compound & space group & case & method & remark & result \\
\hline
Ti2NbIr & P42/mmc & - & PBEsol & - & bulk modulus K 202 GPa \\
trigonal Hf$_3$S$_2$Se$_3$Te & #156 & -2.4% biaxial strain in the (0001) plane & r2SCAN+D3(BJ) & without LO-TO splitting & highest Γ-point phonon frequency 320 1/cm \\
orthorhombic Pb$_3$Ti$_8$Ge & #44 & - & vdW-DF3-opt2 & doubtful: it includes the strain energy of another functional's geometry & formation enthalpy -0.18 eV per atom \\
tetragonal Rh$_3$Zr$_2$Y & #123 & - & rev-vdW-DF2 & - & density of electronic states g(E) within roughly 0.4 eV on either side of the Fermi level 0.807 states/eV per atom \\